First-principles data

DFT (r2SCAN) run on Ca3MgRh (C2/m) finished: electron occupation of the 4d subshell per rhodium atom = 9.1, occupied Rh 4d band centre relative to EF = -1.90 eV
r2SCAN+rVV10 run on CsYP2S7 (P21/c) finished: electron occupation of the 5p subshell per cesium atom = 6.0, Cs 5p-band center vs. VBM (occupied states) = -7.28 eV, electron occupation of the 4d subshell per yttrium atom = 1.7, electron occupation of the 3p subshell per phosphorus atom = 2.8, electron occupation of the 3p subshell per sulfur atom = 4.6, S 3p-band center vs. VBM (occupied states) = -2.15 eV